First-principles data

the gas-phase dissociative electron attachment e⁻ + BF2(NH2) → BF2 + NH2⁻ by ωB97M-V//ωB97X-D3(BJ) (remark: not checked against measurements) -> Eth (thermochemical, 0 K) 5.23 eV
gas-phase dissociative ionization e⁻ + MoO2Me → MoO2⁺ + CH3 + 2 e⁻ by ωB97M-V//ωB97X-D3(BJ) (remark: not checked against measurements) -> Eth (thermochemical, 0 K) 11.63 eV
gas-phase ion-pair formation e⁻ + PhPO3H2 → C6H6O3P⁺ (SMILES [O]P(=O)(O)c1ccccc1) + H⁻ + e⁻, parent molecule: phenylphosphonic acid by PBE0-D3(BJ)//ωB97X-D3(BJ) (remark: not checked against measurements; a ground state's spin is unsure) -> Eth (thermochemical, 0 K) 13.64 eV
gas-phase DEA reaction e⁻ + N2H4 → NH2⁻ + NH2, parent molecule: hydrazine by B2GP-PLYP-D3(BJ)//ωB97X-D3(BJ) (remark: not checked against measurements) -> Eth (thermochemical, 0 K) 1.98 eV